First-principles data

## InGaAsSb [P3m1, No. 156], (11-20) slab, 8.7 Å thick layer
GGA-PBEsol results
computed direct band gap: 0.895 eV